Calculated properties

compound & method & remark & result \\
\hline
gas-phase protolysis Ni(CH2CHCH2)Cp + HCOOH → Ni(HCOO)Cp + CH3CHCH2 & ωB97X-D3(BJ) & spin-contaminated & ΔS‡(298 K, 1 bar) relative to separated reactants on the singlet surface -165.9 J/(mol K); ΔZPVE from the separated reactants to the singlet TS -10.9 kJ/mol \\
the gas-phase protolysis SiBr4 + CH3OH → SiBr3OCH3 + HBr & ωB97X-D3(BJ) & - & ΔS‡(298 K, 1 bar) relative to separated reactants on the singlet surface -155.9 J/(mol K); ΔZPVE from the separated reactants to the singlet TS 0.1 kJ/mol \\
silylation channel of the gas-phase VOCl$_{3}$ + Si$_{2}$H$_{6}$ reaction leading to VO(SiH$_{3}$)Cl$_{2}$ + SiH$_{3}$Cl & ωB97X-D3(BJ) & - & ΔS‡(298 K, 1 bar) relative to separated reactants on the singlet surface -168.9 J/(mol K); ΔZPVE from the separated reactants to the singlet TS 8.1 kJ/mol \\
vapor-phase conversion of RhCl(PF3) into RhHCl2(PF3) via HCl oxidative addition & ωB97X-D3(BJ) & - & entropy of activation at 298 K and 1 bar relative to the separated reactants on the triplet path -116.9 J/(mol K); ZPE correction to ΔH‡ (triplet surface, relative to separated reactants) -1.4 kJ/mol \\
the gas-phase silylation Mo(CH2CHCH2)Cp(CO)2 + Si2H6 → Mo(SiH3)Cp(CO)2 + SiH3CH2CHCH2 & ωB97X-D3(BJ) & - & ΔS‡(298 K, 1 bar) relative to separated reactants on the singlet surface -183.1 J/(mol K); ΔZPVE from the separated reactants to the singlet TS 7.8 kJ/mol \\